With PBEsol on HSE06 geometries, we obtain for a defect pair of a nitrogen-on-boron antisite defect and an aluminum-for-boron substitution in h-BN (P6<sub>3</sub>/mmc, no. 194) (at the measured lattice, charge +1, spin 1/2, about C1 symmetry, nucleus: B with 3 N at 1.43 to 1.47 Å, 2.48 Å from the atom with the most spin) a ¹¹B Fermi contact term A<sub>iso</sub> of -2.22 MHz, a dipolar hyperfine coupling T of ¹¹B (A∥ = a<sub>iso</sub> + 2T) of -0.78 MHz, an e²qQ/h for ¹¹B of 3.16 MHz and a Voronoi atomic spin population ρ of 0.015 electrons.